* ordered Hf<sub>0.5</sub>Zr<sub>0.5</sub>O<sub>2</sub> [No. 7], hydrogen-scandium pair (H<sub>i</sub>–Sc<sub>Hf</sub>), polar orthorhombic phase, Hf and Zr in alternate (001) planes, charge 0, atom: Sc with 7 O at 2.10 to 2.27 Å and 1 H at 2.37 Å, part of the defect: HSE06 ΔSCF on r²SCAN geometries (remark: such values missed their lab check, which had only other elements) Sc 2p binding energy minus that of scandium substituting for hafnium in charge state -1 0.19 eV
* amorphous In-Zn oxide (In:Zn = 5:1), O atom (bonded to 3 In; 2.86 Å from the defect) at interstitial H (charge -1; as a hydroxyl; nearest metals In at 2.6 Å, In at 2.6 Å, In at 2.7 Å, Zn at 2.9 Å and In at 2.9 Å): HSE06 on r²SCAN geometries (remark: such values missed their lab check; a learned potential made the glass; it may ionize in a larger cell; metals trap two of the electrons, and in HSE06 such forms are almost never as stable as charge +1; includes a lasting rearrangement of the glass) C_Q(¹⁷O) 4.47 MHz
* Mg/Mo co-substituted Pca2₁ HfO<sub>2</sub> (Mg on 3.12% of cation sites, Mo on 3.12% of cation sites), stress-free, one SQS (Hf<sub>30</sub>MgMoO<sub>64</sub>), homogeneous switching, polar layers become spacers and spacers become polar: r²SCAN+rVV10 (remark: another path to the same state is lower) transition-state cell volume normalized per cation site 35.09 Å3, calculated electronic band gap (at the transition state) 2.53 eV
* hydroxylated β-Ga2O3(010), with 5.8 terminal OH and 5.8 bridging OH per nm², Ga atom (in C2H6GaO3; bonded to O and C, and to 2 O of the surface) of the adsorbed product of the step O-GaMe2* + O3 → O-GaMe(OOOMe)* (earlier: GaMe3 binds at O-H and loses Me as CH4), coverage 0.73 per nm²: HSE06 ΔSCF on r²SCAN+rVV10 geometries (remark: its lab check passed, but had no case like this; the product may have lower forms) binding energy offset of the gallium 2p3/2 photoemission peak from the substrate's own peak 0.44 eV
* Pt(001)/P4mm-PbZr<sub>0.5</sub>Ti<sub>0.5</sub>O<sub>3</sub>(001)/Pt(001) junction in short circuit, 16 cation planes thick, ending in (Zr,Ti)O2 below and PbO above, ordered alloy, fcc Pt strained to fit the film, abrupt single-domain model, polarized toward the top interface, planes counted from the interface that the polarization points away from: r²SCAN+rVV10 (remark: not checked against measurements) DOS at the Fermi level in cation layer 13 0.00029 per eV per cation, DOS at the Fermi level in cation layer 14 0.0018 per eV per cation, DOS at the Fermi level in cation layer 15 0.010 per eV per cation, DOS at the Fermi level in cation layer 16 0.077 per eV per cation
* pristine Mo(110), surface Mo atom (bonded to 10 Mo, and to 2 C of the adsorbate; 0.1 Å above the adsorbate-free surface's top heavy atom; one of 3 alike) beside intact adsorbed NiCp2, 0.89 nm⁻² coverage: r²SCAN+rVV10 (remark: partly dissociated, with a bond stretched by over 18%; at best metastable, as a reacted form is lower) minimum Mo–Mo bond length 2.72 Å, largest bond length d(Mo–Mo) 3.14 Å, shortest Mo–C bond length to the adsorbate 2.17 Å, length of the longest molybdenum–carbon bond to the adsorbed species 2.53 Å
* hexagonal La2O3 [P-3m1], Co on La's site, charge +2, spin 3, about Cs symmetry, nucleus: La with 7 O at 2.32 to 2.77 Å, 3.39 Å from the atom with the most spin: DD-PBE0 on HSE06 geometries (remark: hardly checked against measurements for such a metal; a lower, rearranged state exists; the isotropic part lacks core polarization) ¹³⁹La Fermi contact hyperfine coupling 6.25 MHz, anisotropic ¹³⁹La hyperfine coupling constant b (A∥ = a + 2b) 1.56 MHz
* Y,F-codoped t-Hf<sub>0.5</sub>Zr<sub>0.5</sub>O<sub>2</sub> (P42/nmc) with 3.12% Y on the cation sublattice and 1.56% F on the anion sublattice, cell and ions relaxed to zero stress, single Zr<sub>16</sub>Hf<sub>15</sub>YO<sub>63</sub>F SQS cell: r²SCAN (remark: the same calculation in r2SCAN+rVV10 missed its lab check; functionals disagree widely) mean static relative permittivity at constant strain 87.8, ε<sub>min</sub>^S (static, smallest principal value) 18.0, ε<sub>2</sub>^S (static, ε<sub>1</sub>^S ≤ ε<sub>2</sub>^S ≤ ε<sub>3</sub>^S, principal values) 114.8, largest principal static relative permittivity ε^S 130.5
* gas-phase dissociation Mo(NH3)⁻ (in loosely held pieces) → Mo⁻ + NH3: ωB97M-V//ωB97X-D3(BJ) (remark: not checked against measurements) ΔE of dissociation at 0 K 0.20 eV
* gaseous ZnMe(NCO), name: (isocyanato)(methyl)zinc: binary-encounter-Bethe (BEB) theory on G0W0 levels//ωB97X-D3(BJ) (remark: this method missed its lab check) total electron ionization (EI) cross-section maximum 10.6 Å²
* Ir(111) with 0.25 ML of O in fcc hollows, (2×2), band of the bend of OH bonded to two Ir (mixed with the bend of CH bonded to two C and Ru; the higher in wavenumber of 2 such; one mode per cell) at the reacting site after the step RuCp2 → C10H9Ru* + H* (RuCp2 dissociates at a C-H bond of a ring), 1.0 nm² supercell: r²SCAN+rVV10 (remark: the product may have lower forms) contribution of the assigned motion to the band 48 %
* OH-terminated m-HfO<sub>2</sub>(-111) (terminal OH: 2.3 nm⁻², bridging OH: 2.3 nm⁻²), surface O atom (bonded to 3 Hf, and to Si of the adsorbate; 1.3 Å below the adsorbate-free surface's top heavy atom) beside the adsorbed product of the step O-Si(OEt)3* + H2O → O-Si(OH)(OEt)2* + EtOH (earlier: Si(OEt)4 binds at O-H and loses OEt as EtOH), 0.76 nm⁻² coverage: r²SCAN+rVV10 (remark: the product may have lower forms) min. O-Hf bond distance 2.21 Å, d<sub>max</sub>(O–Hf) 2.24 Å, surface–adsorbate O–Si bond length 1.84 Å
* tetragonal GeO<sub>2</sub>, germanium-site beryllium (Be<sub>Ge</sub>): HSE06 (remark: a charge may not be stable) zero-phonon line (ZPL) for electron capture at q = -1 2.80 eV, lattice reorganization energy λ (e⁻ capture, initial q = -1) 1.45 eV, ⟨ħω⟩ (e⁻ capture, initial q = -1) 63 meV, lower limit of the Huang-Rhys parameter for electron capture at q = -1 22.8, classical barrier for electron capture by multiphonon emission at a center of charge -1 0.32 eV, emission maximum assuming radiative electron capture by a center of charge -1 1.35 eV
* non-polar Pbcn phase of HfO<sub>2</sub> with 12.5% of the cations replaced by Ti, lattice-matched to the polar phase's (111) plane under +2% biaxial strain, own minimum-energy orientation, cation disorder from a single Hf<sub>28</sub>Ti<sub>4</sub>O<sub>64</sub> SQS: r²SCAN+rVV10 (remark: not checked against measurements) energy referenced to the polar Pca21 film 16.3 meV per formula unit
* H_int in a-InGaSnZnO, In:Ga:Sn:Zn = 2:1:1:2, model 4 (145 atoms/cell), Fermi level at E<sub>C</sub>, reservoir ½H<sub>2</sub>: DD-PBE0 (remark: a learned potential made the glass; the activation energy is too high, to judge by measurements on In-Ga-Zn oxides) formation plus migration energy for long-range diffusion, from the lowest-energy site, charge state +1 0.40 eV
* low quartz (O<sub>2</sub>Si), sulfur-magnesium pair (S<sub>O</sub>–Mg<sub>Si</sub>), charge +2, C1 symmetry, atom: the defect's S, with 2 O and 1 Si as neighbours: r²SCAN largest eigenvalue of the on-site force-constant matrix (all other atoms held fixed) 35.3 eV/Å², middle eigenvalue of the on-site force-constant matrix with all other atoms held fixed 30.3 eV/Å², on-site force constant along the softest direction (all other atoms fixed) 13.4 eV/Å²